Calculated properties

Calculations on the (101) facet of titanium gallium antimonide (Ti5GaSb2) (I4/mcm) (4.6 Å film) with HSE06 yield a work function of 4.0 eV.
With r2SCAN, we obtain for a (100) film of Fe-Pt-Ni compound FePt2Ni (about 9 Å thick) a work function of 4.9 eV.
With PBEsol, we obtain for the (110) surface of TaPt8 (I4/mmm) (17.7 Å film) a work function of 5.5 eV.
Calculations on the (110) facet of La-Y-Ag compound La5YAg4 (P4/mmm) (10.6 Å film) with PBEsol yield a work function of 2.9 eV.